According to DFT-PBEsol, Al₆Ir₂CoTi₃ in Cmmm has a min. optical phonon freq. at Γ (imag. as negative) of 101.1 cm^-1. According to DFT (LDA), Al₂CuAsSe₂ in I-4m2 has a min. optical phonon freq. at Γ (imag. as negative) of 61.53 cm^-1. According to HSE06+D3, PtZr₂S₆ in P-3m1 has a min. optical phonon freq. at Γ (imag. as negative) of 21.61 cm^-1. According to DFT (LDA), 3R-WS₂ (+1.2% shear strain between [11-20] and [1-100]) has a min. optical phonon freq. at Γ (imag. as negative) of 299.1 cm^-1. At the PBE0-1/3 level, ZrNiF₆ in Fm-3m (-0.75% biaxial strain in the (001) plane) shows a min. optical phonon freq. at Γ (imag. as negative) of -47.86 cm^-1. At the DFT (r2SCAN) level, Ti6O in P-31m (+2% biaxial strain in the (11-20) plane, other dimensions held) shows a min. optical phonon freq. at Γ (imag. as negative) of 147.6 cm^-1. At the DFT (r2SCAN) level, Cu₂Ir in P-3m1 shows a min. optical phonon freq. at Γ (imag. as negative) of 90.67 cm^-1, a 300 K lattice-scattering resistivity in the basal plane of 10.60 μΩ cm, a 300 K lattice-scattering resistivity along c of 8.467 μΩ cm, an electron-phonon coupling constant λ of 0.334 and a mean free path of electrons at 300 K of 9.700 nm. At the MACE-MPA-0 (machine-learned potential) level, ordered Mg₀.₇₅Cd₀.₂₅O in Pmm2 shows a min. optical phonon freq. at Γ (imag. as negative) of 64.01 cm^-1.